When GaAs doped with Ge to 2×10¹³ cm⁻³ at a strain of +0.3% is calculated with VASP (PBEsol), the binding energy is 24.5 meV, the ⟨r²⟩^(1/2) is 4.04 nm and the freeze-out temp. is 35.2 K.

When Si with 7×10¹³ cm⁻³ B at +0.36% strain is calculated with VASP (PBEsol), the binding energy is 35.5 meV, the ⟨r²⟩^(1/2) is 2.98 nm and the freeze-out temp. is 50.8 K.